Calculated properties

crystal  symmetry  system  theory  remark  result  expt.
Pt8ReO4(PO4)(SO4)6  P2  -  GW (G0W0@HSE06)  -  calculated band gap 2.8 eV  -
ZnMn3Te4  P-3m1  -  r2SCAN+rVV10  -  shear modulus 10 GPa; Young's modulus 27 GPa  -
Cu3AlAs2  P3m1  -  r2SCAN+rVV10  -  volume 17 Å³ per atom  -
arsenopyrite-type FeAsTe  -  (010) slab  r2SCAN meta-GGA  -  work function 4.8 eV  -
monoclinic AlLaO3  C2/c, monoclinic  -  r2SCANh  -  calculated band gap 6.1 eV  AlLaO3 (amorphous): band gap 5.6 eV
Cu2TaAl  Cm  -  r2SCAN meta-GGA  -  formation energy -0.2 eV per atom  -
monoclinic GaMn2AgTe4  C2, monoclinic  (001) slab  r2SCAN+rVV10  -  surface energy 0.1 J/m²  -
orthorhombic Ta2ZnN4  P212121, orthorhombic  -  r2SCAN meta-GGA  -  magnetic moment 0.0 μB per atom  -
monoclinic W2ZrO7  P21/c, monoclinic  -  r2SCAN+rVV10  -  density 8.13 g/cm³; energy above competing phases 56 meV/atom; cohesive energy 6.95 eV/atom; states at Fermi level 0.14 per eV per atom  -
orthorhombic NiCrGdSmSi4  Pmmn, orthorhombic  (013) slab  r2SCAN meta-GGA  -  work function 4.4 eV  -
monoclinic Cu3AsTe4  Cm, monoclinic  -  r2SCAN+rVV10  -  magnetic moment 0.0 μB per atom  -
monoclinic PdNbS3  P21/m, monoclinic  -  r2SCAN+rVV10  -  magnetic moment 0.0 μB per atom  -
orthorhombic SmLa2Ca8O9  Cmmm, orthorhombic  -  r2SCAN0  -  density 4.57 g/cm³; energy above competing phases 53 meV/atom  -
hexagonal WAlBaNaO6  P63mc, hexagonal  -  r2SCAN meta-GGA  -  formation energy -2.7 eV per atom  -
rhombohedral W3SiN5  R3m, rhombohedral  -  r2SCAN meta-GGA  -  density 11.69 g/cm³; energy above competing phases 154 meV/atom; cohesive energy 6.43 eV/atom; states at Fermi level 0.16 per eV per atom  -
orthorhombic Cr2P  Pnma, orthorhombic  (101) slab  DFT (PBEsol)  -  work function 4.6 eV  -
monoclinic RuBaF5  P21/c, monoclinic  -  PBEsol+DMFT at 600 K, paramagnetic  -  largest instantaneous local moment along one axis by DMFT 1.23 μB; gap of the paramagnet by DMFT 1.8 eV  -
orthorhombic IrFe2Mn  Amm2, orthorhombic  -  r2SCAN meta-GGA  -  bulk modulus 195 GPa  -
cubic Mn3ZnO4  P-43m, cubic  -  r2SCAN+U  -  density 4.74 g/cm³; energy above competing phases 18 meV/atom  -
cubic Co3Ge7  Im-3m, cubic  -  r2SCAN meta-GGA  -  formation energy 0.0 eV per atom  -
triclinic MnRuO7S  P-1, triclinic  -  r2SCAN+U+rVV10  -  calculated least direct gap 0.35 eV  -
triclinic VTi2TeSe4  P-1, triclinic  -  r2SCAN+rVV10  -  largest atomic moment 2.13 μB; magnetisation 0.00 T; size of the spin polarisation at Fermi level 0.00 %; lead of parallel spins over the best other order -16 meV per magnetic atom  -
Gd2RuO5  C2/m  -  r2SCAN meta-GGA  the magnetic order is undecided  largest atomic moment 6.86 μB; magnetisation 0.00 T; lead of parallel spins over the best other order -6 meV per magnetic atom  -
triclinic ReSi18N30H11  P1, triclinic  -  r2SCAN meta-GGA  -  formation energy -0.9 eV per atom  -
monoclinic RuNi3Sb3  P21, monoclinic  -  DFT (PBEsol)  -  magnetic moment 0.0 μB per atom  -
triclinic Tm4B3C4  P-1, triclinic  (-111) slab  r2SCAN meta-GGA  -  work function 3.0 eV  -
cubic Os2WHf  Fm-3m, cubic  -  r2SCAN meta-GGA  -  volume 16 Å³ per atom  -
CaAl2HfO6  P21/m  -  r2SCAN meta-GGA  -  magnetic moment 0.0 μB per atom  -
trigonal CrAl3O6  P-31c, trigonal  -  r2SCAN+U  -  calculated least direct gap 3.14 eV  -
cubic TcMoBa2O6  Fm-3m, cubic  u: 4.2, double counting: following, bands: r2scan, kelvin: 600  r2SCAN+DMFT at 600 K with U = 4.2 eV  -  magnetic ions' share of the states at the poorer edge of the gap by DMFT, taken as 0 if there is no gap or a wide band sets it 0.00 %  -
tetragonal AlPS4  P-42c, tetragonal  -  r2SCAN+rVV10  -  bulk modulus 20 GPa  -
monoclinic AuTi3Sb5  P21/m, monoclinic  -  r2SCAN+rVV10  -  magnetic moment 0.0 μB per atom  -